{"formula": "bilayer of PtSSe (Se-Pt-S from the bottom) on H-MoTe2 with its upper layer shifted 7/12 of the cell's long diagonal from AbA AcB stacking", "case": "sites lettered from the bottom, anions in capitals, strained to a common lattice, AbA BaC is at 1/3", "xc": "r2SCAN+rVV10", "remark": "not checked against measurements", "ΔE_tot w.r.t. AbA BaC stacking [meV per unit cell]": 26.17, "van der Waals gap (distance between facing atomic planes) [Å]": 3.482, "ΔV (top vacuum − bottom vacuum) [mV]": -847.4}